Calculated properties

Calculations on Fe4Ga2O9 (space group Cc) with r2SCAN+U yield a V/N of 10 Å^3/atom.